Calculated properties

Task: estimate the PBE result for HfTaC2 (Pm) (+4.5% shear strain between [001] and [010]).
Answer: mean density of states in a window of roughly ±0.4 eV centred on EF 0.255 states/eV per atom, strain energy Es 17.36 meV/atom and σ_shear 10.36 GPa

Q: What does r2SCAN give for Ge3Si2C (Cm) (+4.5% shear strain between [001] and [010]) (remark: doubtful: the cells may differ in a second way, such as a distortion that only some of them made, so their differences needn't come from the stated change)?
A: The mean density of states in a window of roughly ±0.4 eV centred on EF is 0.080 states/eV per atom.

Task: estimate the PW91 result for B2 Mo1 (No. 194).
Answer: mean density of states in a window of roughly ±0.4 eV centred on EF 0.293 states/eV per atom

Q: What does LDA give for TaMo3Se5Te3 (Pm) (remark: doubtful: the average over energy may be far from the value at the Fermi level itself, and can even change the other way)?
A: The mean density of states in a window of roughly ±0.4 eV centred on EF is 0.304 states/eV per atom.